Sr2YUS6 in P2_1/c, monoclinic; r2SCAN+rVV10; electron mass (along c): 2.9 m_e; electron mass (along b): 3.0 m_e
YTiF7 in P2_1/c, monoclinic; DFT-r2SCAN; electron mass (along b): 11 m_e; electron mass (at 3° from c): 28 m_e
Li2GeSiSe4 in Pmn21; DFT-r2SCAN; electron mass (along b): 0.29 m_e; electron mass (along a): 0.50 m_e; electron mass (along c): 0.87 m_e
C14H9LaN2O10 in P-1; r2SCAN+rVV10; electron mass (at 8° from a): 3.0 m_e; electron mass (at 19° from [1−1−1]): 12 m_e; electron mass (at 11° from [01−1]): 24 m_e
Pa6UN12 in R-3, rhombohedral; DFT-r2SCAN; electron mass (in the ab plane): 19 m_e; electron mass (along c): 6.1 m_e
Cu2In2Se3S in C2, monoclinic; DFT-r2SCAN; electron mass (along c): 0.054 m_e; electron mass (along b): 0.056 m_e; electron mass (normal to the bc plane): 0.057 m_e
(H3O)2H2P2O6 in Pccn, orthorhombic; r2SCAN+rVV10; electron mass (along b): 0.90 m_e; electron mass (along c): 1.1 m_e; electron mass (along a): 2.3 m_e
BiFeO4 in Cmmm, orthorhombic; r2SCAN+U; electron mass (along a): 0.22 m_e; electron mass (along c): 0.29 m_e; electron mass (along b): 0.52 m_e
CoO2 in C2/m; r2SCAN+U+rVV10; electron mass (along b): 2.3 m_e; electron mass (at 4° from a): 3.7 m_e; electron mass (at 4° from the normal to the ab plane): 24 m_e
CoZrSbO6 in P4_2nm, tetragonal; r2SCAN+U; electron mass (in the ab plane): 18 m_e
KThF5 in C2/c, monoclinic; DFT-r2SCAN; electron mass (along c): 6.9 m_e
lizardite Mg3Si2O5(OH)4 in P6_3cm, hexagonal; r2SCAN+rVV10; electron mass (in the ab plane): 0.49 m_e; electron mass (along c): 0.60 m_e
C22H18N4O2 in P-1, triclinic; r2SCAN+rVV10; electron mass (at 23° from [101]): 2.0 m_e; electron mass (at 8° from the normal to the ac plane): 4.0 m_e; electron mass (at 7° from [10−1]): 6.2 m_e
NaCuZrSe2S in C2/m; DFT-r2SCAN; electron mass (along b): 0.29 m_e; electron mass (at 7° from the normal to the bc plane): 6.1 m_e; electron mass (at 7° from c): 20 m_e
C14H13N5O5 in P-1, triclinic; r2SCAN+rVV10; electron mass (along a): 5.3 m_e; electron mass (at 22° from [1−1−1]): 30 m_e
Cs2RbBAs2 in C2/c, monoclinic; r2SCAN+rVV10; electron mass (at 11° from [10−1]): 0.37 m_e; electron mass (at 10° from [101]): 0.62 m_e; electron mass (along b): 1.7 m_e
ZrVO4 in Cmmm; r2SCAN+U; electron mass (along a): 0.66 m_e; electron mass (along c): 1.1 m_e
K3Ni2Cl7 in I4/mmm, tetragonal; r2SCAN+U; electron mass (in the ab plane): 1.4 m_e
ordered MgI0.5Cl1.5 in P-3m1, trigonal; r2SCAN+rVV10; electron mass (in the ab plane): 0.36 m_e; electron mass (along c): 0.40 m_e
TlBiSeCl2 in Cmcm; r2SCAN+rVV10; electron mass (along a): 0.099 m_e; electron mass (along c): 0.12 m_e; electron mass (along b): 2.2 m_e
C16H8F2N2O2 in P2_1/c, monoclinic; r2SCAN+rVV10; electron mass (along b): 2.6 m_e; electron mass (along a): 16 m_e
NaH3 in C2/m, monoclinic; r2SCAN+rVV10; electron mass (at 10° from [10−1]): 0.52 m_e; electron mass (at 20° from [101]): 0.73 m_e; electron mass (along b): 0.79 m_e
C4H6CdN8S2 in P2_1/c, monoclinic; r2SCAN+rVV10; electron mass (along b): 3.3 m_e; electron mass (at 7° from c): 5.8 m_e; electron mass (at 7° from the normal to the bc plane): 8.0 m_e
BaThV2O8 in P-3m1; DFT-r2SCAN; electron mass (in the ab plane): 1.9 m_e; electron mass (along c): 6.3 m_e